Calculated properties

Calculations on B3BiCd4O10 in Cm with r²SCAN (remark: without LO-TO splitting) yield a highest Γ-point phonon frequency of 1344 cm⁻¹.
Calculations on BePr2Sb4 in P-4m2 (elements: metals) with r²SCAN yield a lowest E_f (antisite pair) of 2.57 eV.
With r²SCAN, we obtain for the (116) surface of MnZn2 in I41/amd (remark: on (116), O next to Mn, H to Mn and Zn) a dissociation barrier of adsorbed H2O (r2SCAN) of 0.81 eV, a ΔE‡_diss from H2O(g) (r²SCAN) of 0.35 eV and a H2O dissociation TS energy (r2SCAN) of 0.353 eV.
Calculations on Fe2Co5 in C2/m with r²SCAN yield a rigidity modulus of 113 GPa and a Young modulus of 285 GPa.
With r²SCAN, we obtain for the (010) surface of ZrTi2O6 in Pbcn a surface energy per unit area of 1.2 J/m^2.
Calculations on an isolated S solute atom in C6HfNb5 in C2/m with r²SCAN yield an enthalpy of solution of S substituting for C of 0.41 eV, a C-site substitutional solution enthalpy of S at solute saturation of 2.00 eV and a S_C defect relaxation volume ΔV_rel of 10.9 Å³.
Calculations on a neutral C vacancy in HfTiC in C2/m with r2SCAN with the RPA's correction yield a RPA-corrected E_f(VX) for the most electronegative element X of 2.74 eV.
Calculations on Sc2Co3Si in P63/mmc with r²SCAN yield a ρ_calc of 5.90 g/cm3, a ΔE vs. competing phases of 15 meV atom⁻¹, an atomization energy per atom of 5.00 eV per atom and a density of states at the Fermi energy of 0.68 per eV per atom.